DFT results

formula; case; method; remark; quadrupole coupling C_Q of ¹⁷O [MHz]
amorphous phase of InGaZnO4 (3 K/ps quench); "O atom (bonded to 1 In and 2 Ga; 2.58 Å from the defect) at an O vacancy holding one H (charge +1; as H on metal; the missing O was bonded to 2 In and 1 Ga; nearest metals Ga at 1.9 Å, In at 2.0 Å, In at 2.4 Å, Ga at 3.3 Å and Zn at 3.4 Å)"; LAK on r2SCAN geometries; "such values missed their lab check; a learned potential made the glass"; 4.96